- V$_{2}$Tl$_{7}$O$_{2}$Cl$_{9}$ (#47): r2SCAN+U+rVV10 density 6.69 g/cm³, energy above competing phases 90 meV/atom, states at Fermi level 0.07 per eV per atom